With rev-vdW-DF2, we obtain for TaNbN2 (tantalum niobium nitride) (P-6m2, no. 187) (P-6m2 chemical order, 62% hetero-pairs) (remark: doubtful: it includes the strain energy of another functional's geometry) a formation energy of -1.36 eV/atom.

With PBE+U, we obtain for the Mg-Gd-Pb compound Mg9GdPb4 (I4/mcm, no. 140) a formation energy of 0.01 eV/atom.

With DFT-LDA, we obtain for PbSnSe3 (R3m) (remark: doubtful: it includes the strain energy of another functional's geometry) a formation energy of -0.33 eV/atom.

Calculations on Pb2CoGe2O7 (P-421m) with PBE+U yield a formation energy of -1.82 eV/atom.

With PBE+SOC, we obtain for RbSrBr2I (P4/mmm, no. 123) a formation energy of -1.92 eV/atom.

Calculations on half-Heusler yttrium palladium bismuthide with SevenNet-0 (machine-learned potential) yield a formation energy of -0.95 eV/atom.

Calculations on Zn2AsBr (R3m) with r2SCAN+D4+SOC yield a formation energy of -0.50 eV/atom.

Calculations on SnSbBr (P3m1, no. 156) with TPSS (remark: doubtful: it includes the strain energy of another functional's geometry) yield a formation energy of -0.14 eV/atom.

With DFT (PBEsol), we obtain for CsGeBrI2 (Cm) a formation energy of -1.09 eV/atom.

Calculations on TaWO4 (tantalum tungsten oxide) (Cmmm, no. 65) with DFT (PBE) (remark: doubtful: it includes the strain energy of another functional's geometry) yield a formation energy of -2.29 eV/atom.

With PBE+D3(BJ), we obtain for Hf2SSe2Te (P3m1) a formation energy of -1.29 eV/atom.

Calculations on W2Se3S (R3m) with rev-vdW-DF2 yield a formation energy of -0.65 eV/atom.

Calculations on Ge3Sb4 (P31c, no. 159) with DFT-LDA yield a formation energy of 0.23 eV/atom.

With MACE-MPA-0 (machine-learned potential), we obtain for RuNi3Si8 (ruthenium nickel silicide) (R-3m, no. 166) a formation energy of -0.35 eV/atom.

With LAK, we obtain for bismuth scandate (BiScO3) (R3c, no. 161) (remark: doubtful: it includes the strain energy of another functional's geometry) a formation energy of -2.60 eV/atom.

Calculations on BaPbZr2O6 (Pmm2) with r2SCAN meta-GGA (remark: doubtful: it includes the strain energy of another functional's geometry) yield a formation energy of -3.18 eV/atom.